Simulation summary

| Crystal | System | Method | Remark | Result |
|---|---|---|---|---|
| one Cl atom on freestanding graphene with a 21.8° 5-7 tilt boundary | - | HSE06-D3(BJ) on r2SCAN+rVV10 geometries | r2SCAN+rVV10 missed the one such barrier measured; bonds of the sheet break open; a lower site may be missing; the atom probably desorbs more easily than it passes; partly strain, at r2SCAN+rVV10's lattice constant | barrier to pass through the sheet from where it lands 8.65 eV |
| gas-phase protolysis MoH2Cp2 + HBr → MoHCp2Br + H2 | - | transition-state theory with Eckart tunneling on ωB97M-V//ωB97X-D3(BJ) | this method missed its lab check on rates | log10 of the reaction probability per collision (100 °C, high-pressure limit) -15.3; log10 of the reaction probability per collision (200 °C, high-pressure limit) -12.8; log10 of the reaction probability per collision (300 °C, high-pressure limit) -11.1; log10 of the reaction probability per collision (400 °C, high-pressure limit) -10.0 |
| amorphous Ga-Zn mixed oxide with a molar Ga-to-Zn ratio of 1:2 | Zn atom (bonded to 4 O at 1.84 to 2.32 Å), defect-free, melt-quenched sample 3 | r2SCAN with semicore states | such values missed their lab check; a learned potential made the glass; the sign means little, as η is near 1 | quadrupole coupling C_Q of ⁶⁷Zn -39.0 MHz |
| the reaction 1/2 [Cu(Me-amd)]2(g) + Al(CH3)3(g) → Cu(s) + Al(Me-amd)(CH3)2(g) + CH3(g) | Me-amd: N,N'-dimethylacetamidinate | ωB97M-V with measured sublimation enthalpies | this method missed its lab check | reaction enthalpy at 298 K -0.30 eV |